Calculated properties

r²SCAN predicts that Fe3Rh4Ge in P4/mmm has a G of 87 GPa and a modulus of elasticity of 230 GPa.
r²SCAN predicts that Sc2CS in R-3m has a G of 98 GPa and a modulus of elasticity of 236 GPa.
r²SCAN predicts that AlV2O4 in Fd-3m has a G of 92 GPa and a modulus of elasticity of 241 GPa.
r²SCAN gives MoTaW in Fmm2 a G of 106 GPa and a modulus of elasticity of 280 GPa.
r²SCAN gives AgSr2Zn in Amm2 a G of 12 GPa and a modulus of elasticity of 31 GPa.
r2SCAN+rVV10 gives anatase-type tantalum oxynitride a G of 73 GPa and a modulus of elasticity of 198 GPa.
GGA-PBEsol predicts that SiTaZr in I4/mmm has a G of 65 GPa and a modulus of elasticity of 173 GPa.
r²SCAN gives Hf4N6Pr in Cmcm a G of 138 GPa and a modulus of elasticity of 344 GPa.